the first transition state in the aqueous cleavage of the W-O bond of WO2(OH)-OWO2OH (a cluster model of WO3) by NH3, 3 further explicit waters, etchant at 1 mol/L, a path on which the metal first binds the new group; at this point: W-N forms by B3LYP-D4/C-PCM -> W–O distance to the leaving group 1.864 Å, imaginary frequency (absolute value) 146 cm^-1, incipient W–N bond length 2.905 Å, angle between the incoming and leaving groups at the reaction center 75 degrees